compound  functional  remark  thermochemical threshold energy at 0 K [eV]
electron-capture-induced dissociation of vapor-phase Sb(SH) into SH and Sb⁻  B2GP-PLYP-D3(BJ)//ωB97X-D3(BJ)  not checked against measurements  1.37